[GGA-PBEsol] Ge, substitutional Re (Re_Ge), charge state -1 (remark: the host's gap nearly or wholly closes in this functional): stretching force constant between rhenium and each of its 4 nearest germanium atoms = 12.0 eV/Å²